{"formula": "monoclinic ZrO2", "case": "Au dopant on a Zr site (AuZr)", "xc": "DD-RSH-CAM", "nearest-neighbour Au–O distance, charge state +1 [Å]": 1.93, "Au displacement from the ideal lattice site, charge state +1 [Å]": 0.30, "nearest-neighbour Au–O distance, charge state -1 [Å]": 1.94, "Au displacement from the ideal lattice site, charge state -1 [Å]": 0.80, "nearest-neighbour Au–O distance, charge state -2 [Å]": 2.06, "Au displacement from the ideal lattice site, charge state -2 [Å]": 0.69}